Calculations on the recoil ejection of In from the surface of bare (110)-oriented In0.5Ga0.5As surface (outward normal impulse on the indium atom, bound to the surface via 3 arsenic neighbors and recessed 0.71 Å from the highest atom, 1.46 nm² simulation cell at 0 K) with r²SCAN molecular dynamics (remark: not checked against measurements) yield an outward E_kin of In after escape (estimate for 6.059 eV recoil) of 0.18 eV, an outward E_kin of In after escape (estimate for 6.392 eV recoil) of 0.45 eV and an outward E_kin of In after escape (estimate for 7.755 eV recoil) of 1.81 eV.